Calculated properties

Task: estimate the one-shot HSE06 on r2SCAN+rVV10 orbitals and geometries result for an unsupported (111) nanosheet comprising 5 cationic layers of orthorhombic Pca21-HfO2 (polar axis c, with 1 HF taken up on each face per 45 Å² cell) (remark: not checked against measurements).
Answer: energy of the parent bulk crystal relative to the bulk monoclinic (P21/c) phase 71.9 meV per cation

Q: What does r2SCAN+rVV10 give for a free-standing (001) film of 6 cation layers cut from polar orthorhombic (Pca21) Hf0.5Zr0.5O2 (polar axis c, Hf and Zr in alternate planes, with 2 × (O replaced by 2 F) on each face per 26 Å² cell, faces named by its polarization as cut) (remark: not checked against measurements)?
A: The energy of the parent bulk crystal relative to the bulk monoclinic (P21/c) phase is 39.3 meV per cation.